We ran r2SCAN on HSE06 geometries on Si<sub>Hf</sub>-Mg<sub>Hf</sub> in ordered Hf<sub>0.5</sub>Zr<sub>0.5</sub>O<sub>2</sub> in Pc (spin-1/2 center of approximate C1 symmetry in the -1 charge state, polar o-phase, Hf and Zr ordered on alternate (001) planes) (remark: this charge is never the stable one) and found that its net spin on all the Hf atoms is -0.02 electrons, its net spin on all the Mg atoms is 0.00 electrons, its net spin on all the O atoms is 1.03 electrons, its net spin on all the Si atoms is 0.00 electrons and its net spin on all the Zr atoms is -0.01 electrons. When the Ir(111)/Pca2_1-Hf<sub>0.5</sub>Zr<sub>0.5</sub>O<sub>2</sub>(111)/Ir(111) junction in short circuit (6 cation planes thick, ordered alloy, fcc Ir strained to fit the film, abrupt single-domain model, polarization counted from cubic fluorite, polarized from bottom to top, with one O vacancy just under cation plane 6 from the bottom (by its place in the cubic fluorite), on a site that is threefold in the bulk, one per 45 Å², neutral cell, planes counted from the interface that the polarization points away from) is calculated with r2SCAN+rVV10 (remark: not checked against measurements; the vacancy moved to another sort of site, and these values are for that one), the mean cation Bader charge in cation plane 1 is 2.60 e, the mean cation Bader charge in cation plane 2 is 2.67 e, the mean cation Bader charge in cation plane 3 is 2.67 e, the mean cation Bader charge in cation plane 4 is 2.67 e, the mean cation Bader charge in cation plane 5 is 2.67 e and the mean cation Bader charge in cation plane 6 is 2.48 e. We ran PBE0-D3(BJ)//ωB97X-D3(BJ) on the gas-phase reaction W(OH)3F3 + H2O → W(OH)4F2 + HF (remark: the same calculation in ωB97M-V missed its lab check on transition metals' reaction enthalpies) and found that its reaction enthalpy at 298 K is 30.6 kJ/mol. We ran LAK on r2SCAN geometries on an In atom (bonded to 6 O; 2.80 Å from the defect) at interstitial H (charge -1; as a hydroxyl; nearest metals In at 2.6 Å, In at 2.8 Å, In at 2.8 Å, In at 2.8 Å and In at 2.8 Å) in non-crystalline In-Zn oxide of metal composition In:Zn = 5:1 (remark: such values missed their lab check, which had only other elements; a learned potential made the glass; it may ionize in a larger cell; metals trap two of the electrons, and in HSE06 such forms are almost never as stable as charge +1; includes a lasting rearrangement of the glass) and found that its quadrupole coupling C_Q of ¹¹⁵In is 227 MHz. We ran HSE06 on r2SCAN geometries on an O atom (bonded to 1 In, 1 Ga and 2 Zn; 2.80 Å from the defect) at an O vacancy holding one H (charge -1; as H on metal; the missing O was bonded to 1 Ga and 2 Zn; nearest metals Ga at 1.6 Å, Zn at 1.7 Å, Zn at 2.3 Å, Zn at 3.1 Å and Zn at 3.2 Å) in amorphous In-Ga-Zn oxide (In:Ga:Zn = 1:1:4) (remark: such values missed their lab check; a learned potential made the glass; metals trap two of the electrons, and in HSE06 such forms are almost never as stable as charge +1; the sign means little, as η is near 1) and found that its quadrupole coupling C_Q of ¹⁷O is 2.80 MHz. We ran ωB97M-V//ωB97X-D3(BJ) on the vapor-phase ligand metathesis of WH<sub>2</sub>(O)F<sub>2</sub> with BH<sub>3</sub> giving WH<sub>3</sub>(O)F and BH<sub>2</sub>F (remark: not checked against measurements) and found that its transition-state enthalpy at 298 K (relative to the separated reactants, singlet path, step 2 of 2) is -88.5 kJ/mol. We ran optB88-vdW//rev-vdW-DF2 on adsorbed SiF<sub>3</sub>I on the silicon-terminated (210) surface of HfSi (indexed with b < c < a) (remark: the same calculation in rev-vdW-DF2 missed its lab check) and found that its adsorption energy (negative if bound) is -0.77 eV and its formation energy (against HF(g), SiH4(g), HI(g) and H2(g)) is -5.37 eV. When the band of the scissor of SiH2 bonded to N and O (mixed with the C-C stretch of CH3 bonded to C; one mode per cell) at the reacting site before the step O-SiH2(NEt2)* + H2O → O-SiH2(OH)* + HNEt2 (earlier: SiH2(NEt2)2 binds at O-H and loses NEt2 as HNEt2) on amorphous InGaZnO4 with 6.9 OH per nm² (1.2 nm² cell) is calculated with r2SCAN+rVV10 (remark: not checked against measurements; one small patch, and a learned potential made the glass), the infrared intensity (per cell, field normal to the surface) is 13 km/mol. When a nitrogen dangling bond with three Ga neighbours plus an added F atom, near the interface of SiO<sub>2</sub> grown on the polar faces of GaN (distance from interface 2 1.0 Å, within GaN, (000-1) N-face in contact with SiO<sub>2</sub>) is calculated with r²SCAN (remark: one site in one model; the site was built around H, so may be tight; a lower structure may be missing; the passivant doesn't stay bonded at the defect; the defect moves or rebonds away from this site; not checked against measurements), the passivation reaction energy (negative if exothermic) exchanging atoms with F2 molecules (Fermi level at mid-gap of GaN) is -1.33 eV and the passivation reaction energy (negative if exothermic) from HF, releasing 1/2 H2 (Fermi level at mid-gap of GaN) is 1.49 eV. When an O atom (bonded to H and C, and to Hf of the surface; donating an H bond to O) of intact adsorbed tBuOH on hydroxylated monoclinic HfO2(-111), with 2.3 terminal OH and 2.3 bridging OH per nm² (coverage 0.76 per nm²) is calculated with r2SCAN+rVV10, the bond length O-H is 1.00 Å, the bond length O-C is 1.46 Å, the bond length O-Hf (to the surface) is 2.32 Å, the hydrogen-bond length from H to its acceptor (donated to O) is 1.62 Å and the height above the adsorbate-free surface's top heavy atom is 0.4 Å. When a N<sub>i</sub> center in zinc-blende GaAs in F-43m (total magnetic moment 1 μB for q = 0 and 0 μB for q = -1) is calculated with HSE06 (remark: such energies were too low in their lab check), the vertical photoionization energy (electron release from charge -1) is 0.81 eV and the vertical emission energy if radiative (hole capture at charge -1) is 0.54 eV. When an ordered monolayer of the alcohol C4H10O (R-OH → RO* + ½ H2, R = butyl) on bare Cu(100) (4.51 molecules per nm², 2 per cell) is calculated with BEEF-vdW on rev-vdW-DF2 geometries (remark: not checked against measurements), the reaction energy per molecule (from the uncoated surface and the gas, negative if favourable) is -0.37 eV and the work function of the uncoated surface is 4.73 eV. When the H interstitial near the amorphous HfO<sub>2</sub>/monolayer WS<sub>2</sub> interface (within amorphous HfO<sub>2</sub>, 6.0 Å off interface 1, attached to 1 O in charge state q = +1, to 2 Hf in charge state q = -1) is calculated with HISS (remark: one site in one model; a metastable level in HSE06; the same calculation in HSE06 missed its lab check), the transition level above valence band of monolayer WS2 (0/-1) is 1.03 eV. When a wurtzite-structured Zn<sub>0.67</sub>Mg<sub>0.33</sub>O(0001) thin film with boron-terminated TiB<sub>2</sub>(0001) top and bottom electrodes shorted together (8-cation-layer monodomain film, minority cations ordered in zigzag chains, sharp interfaces, AlB<sub>2</sub>-structure TiB<sub>2</sub> electrodes strained to the film lattice) is calculated with RPBE on r2SCAN+rVV10 geometries (remark: the same calculation in r2SCAN+rVV10 missed its lab check; the electrode is strained by up to 7.3%; an electrode reconstructed; carriers spilled into the film in r2SCAN+rVV10, so barriers and fields reflect a pinned band edge, not the interface; includes any change in the interface's bonding), the change in the electron barrier on polarization switching (pointing away from the electrode minus toward it) is -2.22 eV. When an O vacancy defect near the interface of an amorphous SiO<sub>2</sub> film with a β-Ga<sub>2</sub>O<sub>3</sub>(-201) substrate (depth 1.0 Å in β-Ga<sub>2</sub>O<sub>3</sub> (from interface 1)) is calculated with r²SCAN (remark: one site in one model; a metastable level in HSE06; the same calculation in HSE06 missed its lab check), the transition level above valence band of β-Ga2O3 (+2/+1) is 1.68 eV and the transition level above valence band of β-Ga2O3 (+1/0) is 1.40 eV. We ran r2SCAN on HSE06 geometries on V<sub>Mg</sub>-Ga<sub>Mg</sub> in MgO in Fm-3m (charge +2, spin 3/2, about C2v symmetry, nucleus: O with 6 Mg at 2.07 to 2.16 Å, 2.93 Å from the atom with the most spin, mean of 4 alike) and found that its quadrupole coupling eQVzz/h of ¹⁷O is -0.85 MHz and its net spin on the atom (in its Voronoi cell) is 0.042 electrons. We ran r²SCAN on an In atom (bonded to 5 O; 2.74 Å from the defect) at interstitial H (charge +1; as a hydroxyl; nearest metals Ga at 2.6 Å, Zn at 2.6 Å, In at 2.7 Å, In at 2.7 Å and In at 2.7 Å) in amorphous In-Ga-Zn oxide (In:Ga:Zn = 2:3:1) (remark: such values missed their lab check, which had only other elements; a learned potential made the glass; the structure isn't a minimum in HSE06; includes a lasting rearrangement of the glass) and found that its quadrupole coupling C_Q of ¹¹⁵In is 235 MHz and its field-gradient asymmetry η is 0.68. When the gas-phase dissociative ionization e⁻ + MoCp(OMe) → Mo(OMe) + Cp⁺ + 2 e⁻ is calculated with CCSD(T)//ωB97X-D3(BJ) (remark: not checked against measurements; a large triples correction), the thermochemical threshold energy at 0 K is 12.78 eV. We ran rev-vdW-DF2 on the reaction Ni(PF3)4* → Ni(PF3)3* + PF3* on Ni/Si-terminated NiSi(111) precovered with 3.9 I per nm² (1.54 nm² cell) (remark: this method missed its lab check on clean surfaces' barriers; the clean surface was searched harder than the layer) and found that its energy of the transition state less that on the clean surface, both relative to the gas is 0.15 eV. We ran RPBE on rescaled r2SCAN geometries on a freestanding 0.76 nm (111) film of CoSi in P2<sub>1</sub>3 (Cl-covered top face (3 atoms per nm², ordered), Co termination cut 0.71 Å above the next Si layer, opposite face unlike it, 12 atomic planes) (remark: not checked against measurements) and found that its adsorption energy per Cl atom (against ½ Cl2, negative if bound, without zero-point energy) is -1.51 eV. When an O atom (bonded to 1 Ga and 2 Zn; 3.34 Å from the defect) at an O vacancy holding one H (charge -1; as H on metal; the missing O was bonded to 2 Ga and 1 Zn; nearest metals Ga at 1.2 Å, Ga at 1.7 Å, Zn at 2.7 Å, Ga at 3.5 Å and Zn at 3.6 Å) in non-crystalline Ga-Zn oxide of metal composition Ga:Zn = 1:1 is calculated with HSE06 on r2SCAN geometries (remark: such values missed their lab check; a learned potential made the glass; metals trap two of the electrons), the quadrupole coupling C_Q of ¹⁷O is 4.85 MHz. When the reaction Ga(Me2amd)2* + F* → Ga vacancy + GaF(Me2amd)2(g) (Me2amd = N,N'-dimethylacetamidinate) at a top Ga atom (originally bonded to 5 F) on a-GaF<sub>3</sub> (simulation cell with a 1.39 nm² cross-section parallel to the surface) is calculated with ωB97M-V//r2SCAN+rVV10 (remark: not checked against measurements; one site of one small amorphous model), the desorption energy of the etch product is 3.76 eV. We ran HSE06 on interstitial hydrogen near the SiO<sub>2</sub>/Si(001) heterointerface (within amorphous SiO<sub>2</sub>, 2.7 Å off interface 1, attached to 1 O in charge state q = +1, to 1 Si in charge state q = -1) (remark: one site in one model) and found that its net spin moment (charge state 0) is 1 μB, its intrinsic atomic orbital (IAO) charge of the H atom (charge state 0) is 0.01 e and its largest Hirshfeld spin of one atom, on H (charge state 0) is 0.75 μB. When V<sub>As</sub>-C<sub>As</sub> in zinc-blende AlAs (charge +2, atom: As with 4 Al at 2.39 to 2.50 Å, 4.1 Å from the defect) is calculated with r²SCAN, the Bader charge of As (ground state) is -1.99 e and the change in the Bader charge of As (from the perfect crystal) is 0.00 e. When the reaction Ni(NO)* → Ni* + NO* on Al-terminated NiAl(100) is calculated with rev-vdW-DF2 (remark: this method missed its lab check), the activation barrier from the adsorbed reactant is 0.92 eV. We ran HSE06 on O on N's site next to a vacancy of B in h-BN in P63/mmc (at the measured lattice, charge 0, C2v symmetry) and found that its mean distance from O to 2 B neighbours (for the defect's O) is 1.384 Å. When O<sub>i</sub>-Hf<sub>In</sub> in bixbyite In<sub>2</sub>O<sub>3</sub> in Ia-3 (ground-state structure at each charge state q) is calculated with HSE06 (remark: not checked against measurements), the transition level above the valence band top at a hydrostatic volume change of -1.5% (+1/-1) is 2.073 eV, the transition level above the valence band top at a hydrostatic volume change of +1.5% (+1/-1) is 2.074 eV, the transition level above the valence band top at -2% biaxial strain in the (001) plane in the most favourable orientation (+1/-1) is 2.075 eV, the transition level above the valence band top at +2% biaxial strain in the (001) plane in the most favourable orientation (+1/-1) is 2.063 eV, the transition level above the valence band top at -1% strain under uniaxial stress along [110] in the most favourable orientation (+1/-1) is 2.064 eV and the transition level above the valence band top at +1% strain under uniaxial stress along [110] in the most favourable orientation (+1/-1) is 2.070 eV. When dissociative ionization of gaseous Cr(CO)<sub>5</sub>(PH<sub>3</sub>) by electron impact to give Cr(CO)<sub>4</sub>(PH<sub>3</sub>) + CO⁺ + 2 e⁻ is calculated with PBE0-D3(BJ)//ωB97X-D3(BJ) (remark: not checked against measurements), the thermochemical threshold energy at 0 K is 15.89 eV. We ran RPBE//rev-vdW-DF2 on the reaction Rh(Me-amd)(CO)2* → Rh(CO)2* + Me-amd* on Rh(111) precovered with 23.5 B per nm² (1.57 nm² cell, Me-amd: N,N'-dimethylacetamidinate) (remark: the layer has a lower arrangement that the search missed; the surface itself rearranges; the search may have missed a lower arrangement of the layer; DFT didn't follow the whole path; the top lies below the separated reactants or products) and found that its energy of the transition state relative to the gas-phase reactant is 0.01 eV. We ran optB88-vdW//rev-vdW-DF2 on Co(CO)<sub>4</sub> adsorbed on Cl-precovered (8.1 nm⁻²) Si-terminated CoSi<sub>2</sub>(111) (1.12 nm² of surface per periodic cell) (remark: the same calculation in rev-vdW-DF2 missed its lab check on clean surfaces; the surface itself rearranges) and found that its adsorption energy (negative if bound) is -0.49 eV. We ran r2SCAN ΔSCF on r2SCAN+rVV10 geometries on a Si atom (in H8NSi3; bonded to 2 H and N, and to N of the surface) of the adsorbed product of the step N-H* + SiH3(NSi2H6) → N-SiH2(NSi2H6)* + H2 on β-Si<sub>3</sub>N<sub>4</sub> (0001) facet functionalized with NH<sub>2</sub> at 6.0/nm² and NH at 6.0/nm² (adsorbate coverage of 0.67 per nm²) (remark: not checked against measurements; the product may have lower forms) and found that its core-level Si 2p3/2 binding-energy shift (relative to Si bonded to 3 H and N in gaseous SiH3(NSi2H6)) is -1.78 eV, its initial-state part of the Si 2p3/2 shift (relative to Si bonded to 3 H and N in gaseous SiH3(NSi2H6)) is -0.60 eV and its final-state (screening) part of the Si 2p3/2 shift (relative to Si bonded to 3 H and N in gaseous SiH3(NSi2H6)) is -1.18 eV. When solute Mg atoms in MoP in P-6m2 (chemical potentials bounded by the elemental phases or spontaneous vacancy formation, competing compounds not considered) is calculated with RPBE on r2SCAN geometries (remark: not checked against measurements), the equilibrium activation energy of diffusion as an interstitial, from its most stable site (Mo-rich) is 5.18 eV and the equilibrium activation energy of diffusion as an interstitial, from its most stable site (P-rich) is 6.43 eV.